Calculations on single layer Pb$_2$SSe of SnS type (upper: Pb and S, lower: Pb and Se) (uniform polarization reversal at fixed lattice, at the transition state) with r2SCAN+rVV10 (remark: not checked against measurements) yield a distance from 5-fold coordinated lead to the nearest sulfur atom of 2.67 angstrom, a maximum Pb-S distance for Pb with 5 neighbors of 3.19 angstrom, a distance from 5-fold coordinated lead to the nearest selenium atom of 2.78 angstrom and a maximum Pb-Se distance for Pb with 5 neighbors of 3.08 angstrom.